Simulation summary

[hybrid DFT (HSE06)] polar orthorhombic hafnium(IV) oxide (Pca21, No. 29), Mg-Sc pair (Mg_Hf–Sc_Hf) (remark: the host may rearrange around Mg_Hf–Sc_Hf(+1); shallow levels aren't counted): maximum stable charge = 1 e
[hybrid DFT (HSE06)] elemental silicon, Pt on a lattice site (Pt_Si) (remark: shallow levels aren't counted): maximum stable charge = 2 e, minimum stable charge = -1 e
[hybrid DFT (HSE06)] α-quartz silicon(IV) oxide, C-Hf pair (C_O–Hf_Si) (remark: C_O–Hf_Si(+4) can rearrange into a lower defect; C_O–Hf_Si(+4) has rearranged away from the named sites; C_O–Hf_Si(+4) may not be converged; the host may rearrange around C_O–Hf_Si(+4); shallow levels aren't counted): maximum stable charge = 4 e
[hybrid DFT (HSE06)] monoclinic hafnium zirconate (Pc, No. 7), missing O atom (v_O), chemically ordered alloy (remark: shallow levels aren't counted): maximum stable charge = 2 e, minimum stable charge = -2 e
[hybrid DFT (HSE06)] monoclinic zirconium(IV) oxide, O self-interstitial (O_i) (remark: shallow levels aren't counted): maximum stable charge = 2 e, minimum stable charge = -2 e
[hybrid DFT (HSE06)] 4H-SiC (P63mc), Si on C's site next to Ti on Si's site (remark: shallow levels aren't counted): maximum stable charge = 3 e, minimum stable charge = -1 e
[hybrid DFT (HSE06)] gallium mononitride, Ga self-interstitial (Ga_i) (remark: shallow levels aren't counted): maximum stable charge = 3 e, minimum stable charge = 1 e